Simulation summary

Formula  Symmetry  Case  Method  Result
Ga2 N1 Ta3  P4₁32  substitutional P impurity at the N site (PN), 12.5% P-doped  r²SCAN  a-axis lattice constant 7.034 Å; mean distance between the dopant and its 6 nearest neighbours 2.378 Å; atomic volume change ΔΩ/Ω0 2.368 %
Hf2TiInN  P4/mmm  -  r²SCAN  a-axis lattice constant 4.523 Å; length of lattice vector c 4.063 Å
Na3 S4 Ta1  I4̄2m  -  HSE06  a-axis lattice constant 6.197 Å; length of lattice vector c 11.85 Å
Br4 Cs2 F2 Ir1  C2/m  substitutional Al impurity at the Ir site (AlIr), 1-in-4 replacement  r²SCAN  a-axis lattice constant 12.77 Å; length of lattice vector b 7.514 Å; length of lattice vector c 7.541 Å; mean distance between the dopant and its 2 nearest neighbours 1.725 Å; atomic volume change ΔΩ/Ω0 0.430 %